First-principles data

## the reaction Ru(cymene)(chd)* + O* → Ru(cyclo[CH2CHCHCHCHCH])(cymene)* + OH* on Ru(10-15), chd: 1,3-cyclohexadiene, cymene: p-cymene
harmonic transition-state theory on optB88-vdW//rev-vdW-DF2 results
remark: the same calculation in rev-vdW-DF2 missed its lab check on barriers; the barrier may be far too high, as the path may not begin at the reactant's lowest pose
log10 of the forward rate constant in s⁻¹ (200 °C, per site at unit coverages): -0.8
log10 of the forward rate constant in s⁻¹ (300 °C, per site at unit coverages): 1.6
log10 of the forward rate constant in s⁻¹ (400 °C, per site at unit coverages): 3.3
log10 of the backward rate constant in s⁻¹ (300 °C, per site at unit coverages): -0.2

## amorphous Si3N4 with 4.3 NH2 and 4.3 NH per nm², reaction EtOH → OEt* + H* (by O-H scission, opening one of the surface's Si-N bonds; EtOH = ethanol), 1.16 nm² cell
rev-vdW-DF2//r2SCAN+rVV10 results
remark: r2SCAN+rVV10 missed its lab check on barriers; its edge-sharing tetrahedra may be unusually reactive; one patch of a glass that a learned potential made; the slab has a lower form
activation barrier (from the adsorbed state): 1.23 eV
transition-state energy (relative to the separated reactants): 0.42 eV

## H2O2 on 1L h-BN, free-standing, coverage 0.74 per nm², intact
rev-vdW-DF2//r2SCAN+rVV10 results
remark: not checked against measurements
adsorption energy (negative if bound): -0.20 eV

## atomic O adsorbed on α-cristobalite SiO2(101) with 4.9 F per nm², coverage 0.61 per nm²
RPBE-D3//r2SCAN+rVV10 results
remark: not checked against measurements; a bond of the surface opens
adsorption energy (negative if bound): -1.08 eV
adsorption energy (against half a free O2 molecule): 1.81 eV

## an isolated pair of neutral Rb and W atoms, lowest electronic state found, spin-unrestricted
scalar-relativistic r2SCAN results
net number of unpaired spins (0.35 Å apart): 3
net number of unpaired spins (0.4 Å apart): 1
net number of unpaired spins (0.45 Å apart): 1
net number of unpaired spins (0.5 Å apart): 1
net number of unpaired spins (0.6 Å apart): 1
net number of unpaired spins (0.7 Å apart): 1

## Si(110) with adsorbed H covering the rest of the surface, band of the bend of SiH bonded to Ge and two Si (2 modes per cell) at the reacting site after the step SiH2Cl2(g) → SiH2Cl* + Cl* (at two bonded surface atoms (bare Ge and bare Ge)), 1.3 nm² cell
PBEsol results
remark: the product may have lower forms
harmonic wavenumber (intensity-weighted mean): 585 cm-1

## Pca2_1 ZrO2 (101) slab in vacuum (8 cation layers), polar axis c, with 3 × (O replaced by 2 F) on each face per 37 Å² cell
r2SCAN on r2SCAN+rVV10 geometries results
remark: not checked against measurements
energy of the crystal that it was cut from relative to the bulk monoclinic (P21/c) phase: 50.0 meV per cation

## fluorinated wz-ZnO(10-10), 11.9 F nm⁻², reaction Zn(PMe3)2* + 2 F* → Zn vacancy + ZnF2(PMe3)2(g) at a top Zn atom (originally bonded to 4 F and 1 O), 1.34 nm² cell
r2SCAN+rVV10 results
remark: not checked against measurements; a state may be metastable; the surface is metastable, as it has a lower form
desorption energy of the etch product: 3.74 eV